Computed values

Formula, Symmetry, Theory, Result, experiment
Ca2HfSnN4, C2/m, r2SCAN+rVV10, calculated density 6.93 g/cm³; formation energy ΔEcp relative to the most competing phases 46 meV/atom; cohesive energy 5.47 eV/atom, -
orthorhombic Na2S5Si2, Pbcn, HSE06, computed minimum direct band gap 4.34 eV; calculated density 1.81 g/cm³; formation energy ΔEcp relative to the most competing phases 32 meV/atom, Na2S5Si2 (orthorhombic): density = 2.09 g/cm³ (experimental density)